Calculated properties

When the (100) surface of tetragonal CaMnNiP₂ (I-4m2, tetragonal) (7.5 Å thick film) is calculated with GGA-PBEsol, the magnetization M is 0.30 μB/atom.